With transition-state theory on HSE06-D3(BJ)//r2SCAN+rVV10, we obtain for the reaction NH3(g) → NH2* + H* (dissociative adsorption; NH2 goes to the Ga atom and H to the N atom) at two bonded surface atoms (bare Ga and bare N) on clean GaN(10-10) (1.32 nm² cell) (remark: r2SCAN+rVV10 missed its lab check on barriers) a log₁₀ of the first-order rate constant for reaction from the adsorbed state, in s⁻¹, at 700 °C of 9.5, a log₁₀ of the first-order rate constant for reaction from the adsorbed state, in s⁻¹, at 900 °C of 10.1 and a log₁₀ of the first-order rate constant for reaction from the adsorbed state, in s⁻¹, at 1100 °C of 10.6.
Calculations on Ga-site Li (LiGa) in ZnInGaO4 (space group R3m) with HSE yield a d_NN(Li–O) at q = +2 of 1.71 Å, an off-center displacement of Li (charge state +2) of 0.74 Å, a d_NN(Li–O) at q = +1 of 1.85 Å, an off-center displacement of Li (charge state +1) of 0.29 Å, a d_NN(Li–O) at q = 0 of 1.86 Å and an off-center displacement of Li (charge state 0) of 0.24 Å.
With r2SCAN ΔSCF, we obtain for a hydroxyl's O at interstitial H (charge +1) in amorphous Ga-Zn-O with Ga:Zn = 1:5 (remark: a learned potential made the glass; without the cell's charged background, about 0.2 eV higher per unit of positive charge; some sites include a lasting rearrangement of the glass) an avg. ΔBE(O 1s) (8 sites, vs. mean O BE of the defect-free film) of 1.58 eV, a minimum ΔE_B(O 1s) over 8 sites, referenced to the mean for O in the defect-free film of 1.07 eV and an O 1s BE shift vs. the defect-free film's O mean (highest of 8 sites) of 2.06 eV.
Calculations on an O atom (bonded to 2 In and 2 Zn at 1.93 to 2.24 Å) in a-InGaZnO (In:Ga:Zn = 5:1:6) (defect-free, melt-quenched sample 2) with LAK on r2SCAN geometries (remark: such values missed their lab check; a learned potential made the glass; the sign means little, as η is near 1) yield a ¹⁷O quadrupolar coupling constant C_Q of 2.01 MHz.